- substitutional nitrogen impurity (N_O) in low-density (5.53 g cm⁻³) amorphous InGaZnO4, charge -1, as a nitride ion, with N bonded to Ga at 1.84 Å, Zn at 1.85 Å, Zn at 1.89 Å: r²SCAN (remark: a learned potential made the glass; in a larger cell the conduction band may take its electrons) highest local vibrational mode frequency of the defect (harmonic, frozen host) 714 cm-1, Bader charge q_Bader of that N -1.51 e